Calculated properties

Task: estimate the HSE06 hybrid DFT result for ScPtAuAl (F-43m).
Answer: mean density of states in a window of roughly ±0.2 eV centred on EF 0.379 states/eV per atom, avg. Fermi velocity vF 8.697 10⁵ m/s, single-crystal elastic constant C11 171.4 GPa, single-crystal elastic constant C12 133.7 GPa and single-crystal elastic constant C44 -14.05 GPa

Task: estimate the PBEsol+U result for ErZrCo₂ (P4/mmm).
Answer: mean density of states in a window of roughly ±0.2 eV centred on EF 0.748 states/eV per atom, avg. Fermi velocity vF 3.254 10⁵ m/s, spin polarization ratio near the Fermi energy -3.66 % and max. atomic spin moment ms 2.939 μ_B

Q: What does r2SCAN meta-GGA give for Ti₅WCo₄ (P4/mmm) (P = 10 GPa)?
A: The mean density of states in a window of roughly ±0.2 eV centred on EF is 0.942 states/eV per atom.

Task: estimate the rev-vdW-DF2 result for BaZrP2 (R-3m).
Answer: mean density of states in a window of roughly ±0.2 eV centred on EF 0.175 states/eV per atom and avg. Fermi velocity vF 5.385 10⁵ m/s

Q: What does HSE06 hybrid DFT give for In2Cu (P-3m1)?
A: The mean density of states in a window of roughly ±0.2 eV centred on EF is 0.315 states/eV per atom.

Q: What does BLYP give for AuIn₂SnBi (P3m1) (+3% biaxial strain parallel to (0001))?
A: The mean density of states in a window of roughly ±0.2 eV centred on EF is 0.446 states/eV per atom and the ⟨σ∥⟩ (tension positive) is 0.573 GPa.

Q: What does HSE06 hybrid DFT give for In3GaP4 (R-3m) (remark: doubtful)?
A: The mean density of states in a window of roughly ±0.2 eV centred on EF is 0.367 states/eV per atom.

Task: estimate the r2SCAN meta-GGA result for Sn₃Te₄ (R-3m).
Answer: mean density of states in a window of roughly ±0.2 eV centred on EF 0.193 states/eV per atom